First-principles data

Pd₄InSn₁₂ (#204) / r2SCAN / volume per atom: 25.1 Å³/atom
LaCo₂PN (#63) / r2SCAN / volume per atom: 13.8 Å³/atom